DFT results

r²SCAN+rVV10 predicts that the reaction MoCp2H2 → C10H11Mo* + H* (by C-H scission; MoCp2H2 = bis(cyclopentadienyl)dihydridomolybdenum) at a full inhibitor layer of butanethiol (bound by BuSH → C4H9S* + ½ H2; 5.9 per nm²) on clean (110) facet of Mo (1.54 nm² periodic slab model) (remark: not checked against measurements; a structure isn't fully relaxed; from a constrained structure, not a true saddle; the inhibitors move aside, over an unknown barrier) has a ΔE_TS (vs. separated reactants) of 4.73 eV, an activation barrier relative to the adsorbed state of 5.13 eV and a change in transition-state energy on inhibition, inhibited minus uninhibited, most favourable site on each surface of 7.82 eV. rev-vdW-DF2//r²SCAN+rVV10 predicts that the reaction Ru(EtCp)2 → C14H17Ru* + H* (by C-H scission; Ru(EtCp)2 = bis(ethylcyclopentadienyl)ruthenium) at a full inhibitor layer of ethanol (bound by EtOH → C2H5O* + ½ H2; 5.7 per nm²), less one molecule per cell, on clean (0001) facet of Ru (1.57 nm² periodic slab model) (remark: not checked against measurements; an unconfirmed saddle; the inhibitors move aside, over an unknown barrier) has a ΔE_TS (vs. separated reactants) of 0.60 eV, an activation barrier relative to the adsorbed state of 1.20 eV and a change in transition-state energy on inhibition, inhibited minus uninhibited, most favourable site on each surface of 2.43 eV. HSE06-D3(BJ)//r²SCAN+rVV10 gives the reaction [C4H7O2]* + HfCl4 → Cl* + [C4H7O2]HfCl3 at a full inhibitor layer of butanoic acid (bound by nPrCOOH + OH* → C4H7O2* + H2O; 3.4 per nm²), less one molecule per cell, on a-SiO2 with an OH site density of 4.1 sites/nm² (1.45 nm² periodic slab model) (remark: not checked against measurements; a higher saddle may lie on the way; an unconfirmed saddle; one patch of a glass that a learned potential made; the slab has a lower form) a ΔE_TS (vs. separated reactants) of 0.12 eV and an activation barrier relative to the adsorbed state of 1.86 eV. rev-vdW-DF2//r²SCAN+rVV10 gives the reaction Ta(NMe2)5 → Ta(NMe2)4* + NMe2* (Ta(NMe2)5 = pentakis(dimethylamido)tantalum) at a full inhibitor layer of (dimethylamino)trimethylsilane (bound by SiMe3(NMe2) → SiC5H14N* + ½ H2; 2.0 per nm²), less one molecule per cell, on clean (110) facet of W (1.48 nm² periodic slab model) (remark: not checked against measurements; the top may be a constrained point on the way into the layer) a ΔE_TS (vs. separated reactants) of -0.09 eV and a change in transition-state energy on inhibition, inhibited minus uninhibited, most favourable site on each surface of 1.95 eV. r²SCAN+rVV10 gives the reaction [C11H19O2]* + MoCl5 → Cl* + [C11H19O2]MoCl4 at a full inhibitor layer of 2,2,6,6-tetramethyl-3,5-heptanedione (enol) (bound by Hthd + NH2* → C11H19O2* + NH3; 1.7 per nm²), less one molecule per cell, on non-crystalline Si3N4 with 4.3 surface NH2 and 4.3 surface NH per square nanometer (1.16 nm² periodic slab model) (remark: not checked against measurements; a higher saddle may lie on the way; from a constrained structure, not a true saddle; its edge-sharing tetrahedra may be unusually reactive; one patch of a glass that a learned potential made; the reference layer relaxed to a lower form; the slab has a lower form) a ΔE_TS (vs. separated reactants) of 2.50 eV. RPBE//r²SCAN+rVV10 gives the reaction N2(g) → N2* (addition to dangling bonds; one N atom bonds to each site) at two neighbouring atoms of a step's edge (bare Si and bare Si) on stepped (000-1) surface of 4H-SiC (bilayer step height), all other surface sites capped by H (2.62 nm² simulation cell) (remark: r2SCAN+rVV10 missed its lab check on barriers; a spin crossing wasn't calculated; a structure isn't fully relaxed; its electronic state is in doubt) a relative energy of the transition state (zero = separated reactants) of 0.35 eV. rev-vdW-DF2//r²SCAN+rVV10 gives the reaction [C5H13O2Si]* + HfCl4 → Cl* + [C5H13O2Si]HfCl3* at a full inhibitor layer of trimethoxy(propyl)silane (bound by Si(nPr)(OMe)3 + H* → SiC5H13O2* + CH4O; 2.3 per nm²) on hydroxylated m-ZrO2(-111) with 4.5 bridging OH/nm² (1.33 nm² periodic slab model) (remark: not checked against measurements; from a constrained structure, not a true saddle; the constraint may raise the top) a ΔE_TS (vs. separated reactants) of 0.97 eV and an activation barrier relative to the adsorbed state of 1.30 eV. rev-vdW-DF2//r²SCAN+rVV10 gives the reaction Mo(MeCp)(CO)2(NO) → Mo(MeCp)(CO)(NO)* + CO (Mo(MeCp)(CO)2(NO) = dicarbonyl(methylcyclopentadienyl)(nitrosyl)molybdenum) at a full inhibitor layer of aniline (bound by aniline + OH* → C6H6N* + H2O; 4.5 per nm²), less one molecule per cell, on a-Al2O3 with an OH site density of 7.2 sites/nm² (1.11 nm² periodic slab model) (remark: not checked against measurements; a higher saddle may lie on the way; from a constrained structure, not a true saddle; one patch of a glass that a learned potential made; the constraint may raise the top; the slab has a lower form; the true top may be higher) a ΔE_TS (vs. separated reactants) of 3.38 eV, an activation barrier relative to the adsorbed state of 3.92 eV and a change in transition-state energy on inhibition, inhibited minus uninhibited, most favourable site on each surface of 3.03 eV. r²SCAN+rVV10 predicts that the reaction RuO3(OH)* + H2 → (RuO3(OH)·H2)* (with its H-H bond parted) on AlN(0001), with NH2 on three in four of the top Al atoms and NH3 on the rest, carrying the product of N-H* + RuO4 → N-RuO3(OH)* (1.00 nm² cell) (remark: not checked against measurements; a higher saddle may lie on the way; the polar slab has an unscreened field; the reference surface relaxed to a lower form; the surface rearranged as it relaxed) has a ΔE_TS (vs. separated reactants) of 0.43 eV and a largest on-path barrier, referenced to a local minimum along the path of 0.47 eV. r²SCAN+rVV10 gives the reaction Si-O + NH3 → Si-NH2 + H-O of one molecule with one Si-O bond in amorphous Si-O-C network in which 9% of the atoms are C and none are H (model stoichiometry Si42C10O64) (one site selected for a low-lying transition state and product, d(Si–O) = 1.68 Å, ∠Si–O–Si = 125°, attacked Si with 3 O and 1 C neighbors, leaving O with 2 Si) (remark: barely checked against measurements; the glass is a bond-switching model; probably about 0.2 eV too low, to judge by coupled cluster on molecules) a relative TS energy ΔE_TS (w.r.t. the gas-phase reactant and guest-free glass) of -0.35 eV and a reaction barrier measured from the molecule's most stable state beside the bond of 0.53 eV. rev-vdW-DF2 on r²SCAN+rVV10 geometries predicts that the reaction B-O + NH3 → B-NH2 + H-O of one molecule with one B-O bond in BSG (Si30B8O72, B:Si = 4:15) (at one 1.36 Å bond chosen for a low-energy saddle point, where the B under attack has 3 O neighbours and the leaving O has 1 B and 1 Si, its other bond lying at 141° to this one) (remark: barely checked against measurements; the glass is a bond-switching model; probably about 0.2 eV too low, to judge by coupled cluster on molecules) has a relative TS energy ΔE_TS (w.r.t. the gas-phase reactant and guest-free glass) of 0.34 eV and a reaction barrier measured from the molecule's most stable state beside the bond of 1.32 eV. r²SCAN on r²SCAN+rVV10 geometries predicts that the reaction Si-C + H2O → Si-OH + H-C of one molecule with one Si-C bond in amorphous SiOCN with 11% H (modelled as Si40O40N18C10H14) (mean over 3 typical bonds) (remark: barely checked against measurements; the glass is a bond-switching model; probably about 0.2 eV too low, to judge by coupled cluster on molecules) has a relative TS energy ΔE_TS (w.r.t. the gas-phase reactant and guest-free glass) of 1.81 eV and a reaction barrier measured from the molecule's most stable state beside the bond of 2.16 eV. optB88-vdW//r²SCAN+rVV10 predicts that the reaction Ru(tmm)(CO)3 → Ru(tmm)(CO)2* + CO (Ru(tmm)(CO)3 = tricarbonyl(trimethylenemethane)ruthenium) at a full inhibitor layer of bis(dimethylamino)dimethylsilane (bound by SiMe2(NMe2)2 + H* → SiC4H12N* + C2H7N; 1.4 per nm²) on Cu2O(100) with 5.6 bridging OH per nm² (a model of copper's native oxide) (1.43 nm² cell) (remark: not checked against measurements) has a ΔE_TS (vs. separated reactants) of 1.05 eV, an activation barrier relative to the adsorbed state of 1.81 eV, a change in transition-state energy on inhibition, inhibited minus uninhibited, most favourable site on each surface of 0.38 eV, an energy of the adsorbed products relative to the separated reactants of 0.90 eV and a net reaction energy with reactants and products at infinite separation of 1.14 eV. rev-vdW-DF2//r²SCAN+rVV10 predicts that the reaction [C6H6N]* + Ru(tmm)(CO)3 → [C6H6N]Ru(tmm)(CO)2* + CO (Ru(tmm)(CO)3 = tricarbonyl(trimethylenemethane)ruthenium) at a full inhibitor layer of aniline (bound by aniline + OH* → C6H6N* + H2O; 3.9 per nm²) on a-Ta2O5 with an OH site density of 4.7 sites/nm² (1.27 nm² periodic slab model) (remark: not checked against measurements; one patch of a glass that a learned potential made; the slab has a lower form) has a ΔE_TS (vs. separated reactants) of 2.14 eV, an activation barrier relative to the adsorbed state of 2.60 eV, an energy of the adsorbed products relative to the separated reactants of 2.09 eV and a net reaction energy with reactants and products at infinite separation of 2.09 eV. rev-vdW-DF2//r²SCAN+rVV10 gives the reaction O-H* + Hf(MeCp)2Me(OMe) → O-Hf(MeCp)2Me* + MeOH (Hf(MeCp)2Me(OMe) = methoxo(methyl)bis(methylcyclopentadienyl)hafnium) at a full inhibitor layer of trimethoxy(propyl)silane (bound by Si(nPr)(OMe)3 + H* → SiC5H13O2* + CH4O; 2.5 per nm²) on a-HfO2 with an OH site density of 6.7 sites/nm² (1.19 nm² periodic slab model) (remark: not checked against measurements; a structure isn't fully relaxed; from a constrained structure, not a true saddle; one patch of a glass that a learned potential made) a ΔE_TS (vs. separated reactants) of 4.17 eV, an activation barrier relative to the adsorbed state of 4.89 eV and a change in transition-state energy on inhibition, inhibited minus uninhibited, most favourable site on each surface of 4.66 eV. rev-vdW-DF2//r²SCAN+rVV10 predicts that the reaction [C4H4N]* + Hf(NMe2)4 → NMe2* + [C4H4N]Hf(NMe2)3* (Hf(NMe2)4 = tetrakis(dimethylamido)hafnium) at a full inhibitor layer of pyrrole (bound by pyrrole → C4H4N* + ½ H2; 4.0 per nm²), less one molecule per cell, on clean (111) facet of Cu (1.48 nm² periodic slab model) (remark: not checked against measurements) has a ΔE_TS (vs. separated reactants) of -0.61 eV, an activation barrier relative to the adsorbed state of 0.35 eV and an energy of the adsorbed products relative to the separated reactants of -1.11 eV. r²SCAN+rVV10 gives the reaction MoCl5 → MoCl4* + Cl* at a full inhibitor layer of acetylacetone (enol) (bound by Hacac → C5H7O2* + ½ H2; 3.4 per nm²), less one molecule per cell, on bare TiN(100) surface (1.78 nm² periodic slab model) (remark: not checked against measurements; an unconfirmed saddle) a ΔE_TS (vs. separated reactants) of -3.40 eV, an activation barrier relative to the adsorbed state of 0.39 eV and a change in transition-state energy on inhibition, inhibited minus uninhibited, most favourable site on each surface of 2.23 eV. rev-vdW-DF2 on r²SCAN+rVV10 geometries gives the reaction Si-N + H2O → Si-OH + H-N of one molecule with one Si-N bond in Si2N2O (amorphous) (at a typical 1.75 Å bond making Si–N–Si angles of 109° and 121°, target Si bonded to 4 N, leaving N to 3 Si) (remark: barely checked against measurements; a learned potential made the glass; probably about 0.2 eV too low, to judge by coupled cluster on molecules; the attacked bond doesn't fully break) a relative TS energy ΔE_TS (w.r.t. the gas-phase reactant and guest-free glass) of 2.13 eV and a reaction barrier measured from the molecule's most stable state beside the bond of 2.36 eV. PBE0-D3(BJ) on r²SCAN+rVV10 geometries gives the reaction Si-O + HCl → Si-Cl + H-O of one molecule with one Si-O bond in OSG (SiCOH) with one methyl group per Si atom (modeled as Si22C22O33H66) (for one representative 1.63 Å Si–O bond, attacked Si coordinated by 3 O and 1 C, leaving O by 2 Si, Si–O–Si angle 133°) (remark: barely checked against measurements; the glass is a bond-switching model; probably about 0.2 eV too low, to judge by coupled cluster on molecules) a relative TS energy ΔE_TS (w.r.t. the gas-phase reactant and guest-free glass) of 1.25 eV and a reaction barrier measured from the molecule's most stable state beside the bond of 1.26 eV. r²SCAN+rVV10 predicts that the reaction [C2H3O2]* + MoCl5 → Cl* + [C2H3O2]MoCl4* at a full inhibitor layer of acetic acid (bound by AcOH → C2H3O2* + ½ H2; 7.2 per nm²) on clean (111) facet of Pt (1.67 nm² periodic slab model) (remark: not checked against measurements; an unconfirmed saddle) has a ΔE_TS (vs. separated reactants) of 1.41 eV. rev-vdW-DF2//r²SCAN+rVV10 predicts that the reaction O-H* + Mo(C6H6)2 → O-Mo(C6H6)(C6H6·H)* on W native oxide, modeled as a-WO3 with 4.1 OH/nm² (1.46 nm² periodic slab model) (remark: r2SCAN+rVV10 missed its lab check on barriers; a lower path may exist; a spin crossing wasn't calculated; a structure isn't fully relaxed; one patch of a glass that a learned potential made; the path was followed in a higher electronic state) has a ΔE_TS (vs. separated reactants) of -0.11 eV. optB88-vdW//r²SCAN+rVV10 gives the reaction Ru(tmm)(CO)3 → C7H5O3Ru* + H* (by C-H scission, and then H2O leaves to the gas; Ru(tmm)(CO)3 = tricarbonyl(trimethylenemethane)ruthenium) at a full inhibitor layer of acetic acid (bound by AcOH + OH* → C2H3O2* + H2O; 5.7 per nm²), less one molecule per cell, on wz-CoO(0001) with 5.7 bridging OH nm⁻², as a model of the native oxide on cobalt (1.40 nm² periodic slab model) (remark: not checked against measurements; from a constrained structure, not a true saddle; the highest top is that of the by-product's leaving; the true top may be higher; this method nearly closes the oxide's gap) a ΔE_TS (vs. separated reactants) of 1.05 eV, an activation barrier relative to the adsorbed state of 1.92 eV and an energy of an earlier top, at which the bonds change (relative to the separated reactants) of 0.29 eV. HSE06-D3(BJ)//r²SCAN+rVV10 predicts that the reaction Si2H6 → SiH2(SiH3)* + H* (opening one of the surface's Si-Ge bonds) on (2×1)-reconstructed Si0.5Ge0.5(100) with each dimer atom capped by one Cl (1.22 nm² periodic slab model) (remark: r2SCAN+rVV10 missed its lab check on barriers; a lower path may exist; one random arrangement of the alloy) has a ΔE_TS (vs. separated reactants) of 1.57 eV. r²SCAN+rVV10 gives the reaction Si-H + H2 → Si-H + H2 of one molecule with one Si-H bond in Si44N62H26 model of a-SiN:H with 20% hydrogen content (at one 1.48 Å Si–H bond selected for a low transition-state energy, attacked Si coordinated by 1 H and 3 N, leaving H by 1 Si) (remark: barely checked against measurements; the glass is a bond-switching model; other bonds change too; probably about 0.2 eV too low, to judge by coupled cluster on molecules) a relative TS energy ΔE_TS (w.r.t. the gas-phase reactant and guest-free glass) of 1.70 eV and a reaction barrier measured from the molecule's most stable state beside the bond of 1.86 eV. rev-vdW-DF2 on r²SCAN+rVV10 geometries predicts that the reaction Si-C + H2O → Si-OH + H-C of one molecule with one Si-C bond in hydrogenated amorphous silicon carbonitride (a-SiCN:H, 39 at.% H, Si36N22C28H54 cell) (3-bond average, typical sites) (remark: barely checked against measurements; the glass is a bond-switching model; probably about 0.2 eV too low, to judge by coupled cluster on molecules) has a relative TS energy ΔE_TS (w.r.t. the gas-phase reactant and guest-free glass) of 2.28 eV and a reaction barrier measured from the molecule's most stable state beside the bond of 2.59 eV.